Simulation summary

hybrid DFT (HSE06) predicts that GaAlAsSb in R3m, rhombohedral has a calculated direct gap E_g,dir of 0.174 eV.

hybrid DFT (HSE06) predicts that In₄C₂SSe in I4̄, tetragonal has a calculated E_g of 1.31 eV.

hybrid DFT (HSE06) predicts that In₂ZnCu in P6₃/mmc, hexagonal (same cell size and shape as IrZnIn₂) (remark: doubtful) has a density of states N(E) averaged over approximately E_F ± 0.2 eV of 0.224 states/eV per atom.

optPBE-vdW gives Al₂ZnW in I4̄m2, tetragonal an average volume per atom of 15.0 Å³ per atom.